DFT results

compound & functional & remark & result \\
\hline
a single P adatom on Ti(0001) & GGA-PBEsol & the program warned about an electronic state & nearest-neighbor Ti distance at the saddle point of the minimum-barrier hop 2.37 Å; height above the topmost atom of the clean surface at the saddle point of the lowest-barrier hop 1.74 Å; magnitude of the adatom's Hirshfeld magnetic moment (spin only) at the easiest hop's transition state 0.00 Bohr magnetons \\
single Sb adatom on unpassivated Ti-terminated TiN(111) & rev-vdW-DF2 & the program warned about an electronic state & nearest-neighbour distance to Ti at the preferred adsorption site 2.78 Å; perpendicular height over the clean surface's highest atom, in the most favorable site 2.18 Å; Bader charge in the most favourable adsorption site -0.94 e; abs(m$_{s}$) of the adatom from Hirshfeld partitioning, lowest-energy adsorption site 0.02 Bohr magnetons \\